Simulation summary

When the band of the wag of CH2 bonded to C and N (2 modes per cell) at the reacting site after the step O-H* + SiMe3(NC4H8) → O-SiMe2(NC4H8)* + CH4 on α-cristobalite SiO2(101) with 4.9 single silanols per nm² (1.6 nm² cell) is calculated with rev-vdW-DF2 (remark: not checked against measurements; the product may have lower forms), the infrared intensity (per cell, field normal to the surface) is 5.0 km/mol.